bare InP(110), surface P atom (bonded to H and 3 In; 0.4 Å below the adsorbate-free surface's top heavy atom) beside the adsorbed product of the step H2S → SH* + H* (H2S dissociates at a bond to H), coverage 0.68 per nm² by r²SCAN ΔSCF on r²SCAN+rVV10 geometries (remark: its lab check passed, but had no case like this; the product may have lower forms) -> binding energy E$_b$ of the phosphorus 2p3/2 level with respect to the vacuum level of the surface without adsorbates (calibrated to one measured line) 134.05 eV, P 2p3/2 binding energy shift relative to the substrate peak 0.73 eV, P 2p3/2 BE shift from the substrate line (initial-state part only) 0.26 eV, core-hole screening contribution to the P 2p3/2 BE shift relative to the substrate signal 0.47 eV